Within GGA-PBEsol, the (001) surface of α-Cu3V2O8 [P-1] (12.1 Å film) is found to have a total magnetic moment per atom of 0.1 μB/atom.
Within GGA-PBEsol, the (1 0 0) surface plane of tetragonal intermetallic LaNb2Al4 [I4/mmm] (3.5 Å film) is found to have a γ_surf of 1.9 J/m^2.
Within LDA, a 2D slab of rhombohedral As2Te3 (2 layers) is found to have a m_h* (harmonic average over directions) of 0.161 mₑ.
Within rVV10, a neutral Te vacancy (site 2 of 2) in NbWSe3Te [P3m1] (48-atom cell, from the pure elements) is found to have a formation enthalpy of 2.0 eV.